First-principles data

[r2SCAN+rVV10] amorphous Al2O3 surface with an F coverage of 7.2 nm⁻², ligand transfer F* + SiCl4 → Cl* + SiFCl3, which hands Cl to a top Al atom (originally bonded to 2 O and 2 F), 1.11 nm² cell (remark: one patch of a glass that a learned potential made; the surface is metastable, as it has a lower form): bond distance of the new Cl–Al bond in the final state = 2.08 angstrom